Computed values

Calculations on AuAl (Pm-3m) with PBEsol yield a cell volume per atom of 16.0 A^3/atom.